In the lab, undoped ZnSiAs2 (chalcopyrite, I-42d) shows a band gap of 1.7 eV (298 K). HSE06 hybrid DFT predicts that Ga substituting for Si in chalcopyrite ZnSiAs2 (space group I-42d) (1 in 8) has a calculated widest gap near the Fermi level of 1.811 eV and a calculated gap between filled and empty levels of 0.000 eV.